Within BEEF-vdW, VCo2NiSi5 in P3m1 is found to have a density of states N(E) averaged over approximately E_F ± 0.2 eV of 0.256 states/eV per atom. The (100) surface of Pt5Cu4 in I4/mmm (4.0 Å film) was studied in LDA, where its density of states N(E) averaged over approximately E_F ± 0.2 eV equals 1.521 states/eV per atom. Within r2SCAN, the (010) surface of La2Ni2Ga in C2/c (8.2 Å film) is found to have a density of states N(E) averaged over approximately E_F ± 0.2 eV of 0.749 states/eV per atom. The (001) surface of Ce2S3 in Pnma (7.6 Å film) was studied in PBEsol, where its density of states N(E) averaged over approximately E_F ± 0.2 eV equals 2.909 states/eV per atom, its spin polarization ratio near the Fermi energy equals 93.71 % and its highest spin magnetic moment among all atomic sites equals 0.866 Bohr magnetons. Within LDA, a PdAuNiSn2(11-20) slab in P3m1 (8.7 Å thick film) is found to have a density of states N(E) averaged over approximately E_F ± 0.2 eV of 0.493 states/eV per atom. an ordered ZrIn0.5Al0.5(100) slab in I-4m2 (4.1 Å thick film) was studied in r2SCAN, where its density of states N(E) averaged over approximately E_F ± 0.2 eV equals 0.678 states/eV per atom. NbVCo2 in P4/mmm was studied in HISS, where its density of states N(E) averaged over approximately E_F ± 0.2 eV equals 0.416 states/eV per atom, its spin polarization ratio near the Fermi energy equals -0.81 % and its highest spin magnetic moment among all atomic sites equals 1.832 Bohr magnetons. a Ca2LaY(110) slab in P4mm (7.9 Å thick film) was studied in r2SCAN, where its density of states N(E) averaged over approximately E_F ± 0.2 eV equals 1.264 states/eV per atom. Within HSE06, an Y3Al(111) slab in Pm-3m (10.9 Å thick film) is found to have a density of states N(E) averaged over approximately E_F ± 0.2 eV of 0.938 states/eV per atom. a HfZrBi(110) slab in I4mm (13.2 Å thick film) was studied in TM, where its density of states N(E) averaged over approximately E_F ± 0.2 eV equals 1.092 states/eV per atom. ScNi2P2 in I4/mmm was studied in r2SCAN, where its density of states N(E) averaged over approximately E_F ± 0.2 eV equals 0.282 states/eV per atom. Within r2SCAN+rVV10, Ca2Cu2Sn in C2/c is found to have a density of states N(E) averaged over approximately E_F ± 0.2 eV of 0.305 states/eV per atom. Within HISS, the (001) surface of ScNi2Ge3 in I4/mmm (11.9 Å film) is found to have a density of states N(E) averaged over approximately E_F ± 0.2 eV of 0.449 states/eV per atom. Within HSE06, the (10-10) surface of ZrNi2Si in P63/mmc (3.4 Å film) is found to have a density of states N(E) averaged over approximately E_F ± 0.2 eV of 0.428 states/eV per atom. The (10-10) surface of Pd6SnTe2 in P-62m (6.4 Å film) was studied in HSE06, where its density of states N(E) averaged over approximately E_F ± 0.2 eV equals 0.356 states/eV per atom. Within r2SCAN, the (001) surface of AgAl8 in I4/mmm (8.0 Å film) is found to have a density of states N(E) averaged over approximately E_F ± 0.2 eV of 0.447 states/eV per atom. A free-standing 2D crystal of SnAsSe3 in P6_3mc (2 layers thick) was studied in LDA, where its density of states N(E) averaged over approximately E_F ± 0.2 eV equals 0.523 states/eV per atom. an YMnC2(11-20) slab in P6_3/mmc (8.4 Å thick film) was studied in HSE06, where its density of states N(E) averaged over approximately E_F ± 0.2 eV equals 0.188 states/eV per atom and its spin polarization ratio near the Fermi energy equals -22.75 %. A (010) film of InBi (about 8 Å thick (on the ordered crystal's own axes), with Tl for the outermost In) was studied in WC (remark: doubtful), where its density of states N(E) averaged over approximately E_F ± 0.2 eV equals 0.597 states/eV per atom. Within HSE06, SrCaAuAl in Amm2 is found to have a density of states N(E) averaged over approximately E_F ± 0.2 eV of 0.693 states/eV per atom and a ⟨v_F⟩ of 5.234 10⁵ m/s. FePt3 in I4/mmm was studied in N12, where its density of states N(E) averaged over approximately E_F ± 0.2 eV equals 1.095 states/eV per atom, its ⟨v_F⟩ equals 2.749 10⁵ m/s, its spin polarization ratio near the Fermi energy equals -21.99 % and its highest spin magnetic moment among all atomic sites equals 2.993 Bohr magnetons. In experiments on FePt3 (Cu3Au type, Pm-3m), the ordered moment is 3.3 μB (for Fe, atomically ordered, neutron diffraction). Within BEEF-vdW, a MgPdAu6(100) slab in I4/mmm (10.0 Å thick film) (remark: doubtful) is found to have a density of states N(E) averaged over approximately E_F ± 0.2 eV of 0.334 states/eV per atom. Within PBEsol, a V5Al3(100) slab in I-4m2 (7.4 Å thick film) is found to have a density of states N(E) averaged over approximately E_F ± 0.2 eV of 1.016 states/eV per atom. A (010) surface slab of Co2Pt2NiAl (thickness: approx. 7 Å, indexing: ordered cell) was studied in HISS, where its density of states N(E) averaged over approximately E_F ± 0.2 eV equals 0.282 states/eV per atom, its spin polarization ratio near the Fermi energy equals -22.17 % and its highest spin magnetic moment among all atomic sites equals 2.013 Bohr magnetons. Within rVV10, a free-standing 2D crystal of VPtSe3Te in Pm (1-layer-thick film) is found to have a density of states N(E) averaged over approximately E_F ± 0.2 eV of 0.416 states/eV per atom, a spin polarization ratio near the Fermi energy of 68.94 % and a highest spin magnetic moment among all atomic sites of 1.037 Bohr magnetons. Within r2SCAN+D3(BJ)-ATM, Ti2Rh in I4/mmm is found to have a density of states N(E) averaged over approximately E_F ± 0.2 eV of 0.425 states/eV per atom and a ⟨v_F⟩ of 4.379 10⁵ m/s. Within r2SCAN, the (100) surface of PdAu4In in C2/m (4.3 Å film) (remark: doubtful) is found to have a density of states N(E) averaged over approximately E_F ± 0.2 eV of 0.322 states/eV per atom. a HfTiCu3(100) slab in P4/nmm (9.5 Å thick film) was studied in mBEEF, where its density of states N(E) averaged over approximately E_F ± 0.2 eV equals 0.659 states/eV per atom. A (100) film of Pd2In3 (about 11 Å thick, with Mg for the outermost In) was studied in r2SCAN, where its density of states N(E) averaged over approximately E_F ± 0.2 eV equals 0.360 states/eV per atom. Within r2SCAN, a Mn2CoSn(110) slab in F-43m (8.4 Å thick film) is found to have a density of states N(E) averaged over approximately E_F ± 0.2 eV of 0.492 states/eV per atom, a spin polarization ratio near the Fermi energy of -11.33 % and a highest spin magnetic moment among all atomic sites of 3.933 Bohr magnetons. Within vdW-DF3-opt1, Ca2Pd2Bi in C2/c is found to have a density of states N(E) averaged over approximately E_F ± 0.2 eV of 0.466 states/eV per atom. Within r2SCAN, the (110) surface of Nb5Se4 in I4/m (7.0 Å film) (remark: doubtful: the average over energy may be far from the value at the Fermi level itself, and can even change the other way) is found to have a density of states N(E) averaged over approximately E_F ± 0.2 eV of 0.715 states/eV per atom.